Calculated properties

## zinc-blende HfC (110) surface, 7.1 Å thick layer
DFT-PBEsol results
theoretical minimum direct energy gap: 0.349 eV